Simulation summary

B<sub>3</sub>NP<sub>2</sub> [Imm2], +3.6% strain applied along the [001] axis by r²SCAN -> longest distance from P to its first shell of neighbours 1.979 Å, mean transverse strain -0.587 %
ordered NbAs<sub>0.25</sub>P<sub>0.75</sub> [Pmm2], -1.5% (001) biaxial strain by r²SCAN -> longest distance from P to its first shell of neighbours 2.537 Å, strain normal to the (001) plane 1.445 %
HgP<sub>2</sub> [Pna2<sub>1</sub>], +1.5% strain applied along the [001] axis by r²SCAN -> longest distance from P to its first shell of neighbours 2.570 Å, mean transverse strain -0.452 %
PSe<sub>4</sub>Y [P-1] by HSE06+D3 -> longest distance from P to its first shell of neighbours 2.217 Å
Ga3Al2N4P [Cm], +1% biaxial strain in the (010) plane by r²SCAN -> longest distance from P to its first shell of neighbours 2.290 Å, strain normal to the (010) plane -0.492 %
Ga<sub>2</sub>InP<sub>3</sub> [Cmc2<sub>1</sub>], +1.2% (100) biaxial strain by r²SCAN -> longest distance from P to its first shell of neighbours 2.574 Å, strain normal to the (100) plane -0.660 %
At<sub>3</sub>Ca<sub>5</sub>P<sub>3</sub>Sr [Cm], P = 4.5 GPa by r²SCAN -> longest distance from P to its first shell of neighbours 2.920 Å, change in volume -10.03 %
Al<sub>5</sub>As<sub>5</sub>InP [Pmm2], P = 8 GPa by r²SCAN -> longest distance from P to its first shell of neighbours 2.472 Å, change in volume -8.439 %